Computed values

Q: What does r2SCAN give for an iron interstitial defect in Lu2Ge2O7 (space group C2/m, No. 12) (remark: with the framework broken)?
A: The Eb of one added Fe atom is -3.17 eV.

Q: What does r2SCAN give for a (211)-oriented Co7Pt surface (space group Fm-3m, No. 225)?
A: The E_surf is 2.41 J m-2.

Task: estimate the r2SCAN result for ordered GaTe0.25Se0.75 (space group P63mc, No. 186).
Answer: theoretical density 4.92 g/cm³, E_compound − E_competing phases 25 meV per atom and energy of cohesion 3.26 eV/atom

Task: estimate the r²SCAN+rVV10 result for Ag8Hg4Sn3MoSe16 (space group Cm).
Answer: average volume per atom 27.3 Å3/atom

Task: estimate the r2SCAN result for the (10-10) surface of MgIrB (space group P6222).
Answer: energy of adsorption of CO (r²SCAN meta-GGA) -2.261 eV

Task: estimate the DD-r²SCANH with spin-orbit coupling result for columbite-type CaNb2O6.
Answer: calculated band gap 6.23 eV

Q: What does r2SCAN give for RbYSe2 (space group P63/mmc, No. 194)?
A: The calculated band gap is 2.42 eV.

Q: What does HSE06 give for Li2BaSrH6 (space group P4/mmm)?
A: The calculated band gap is 2.96 eV.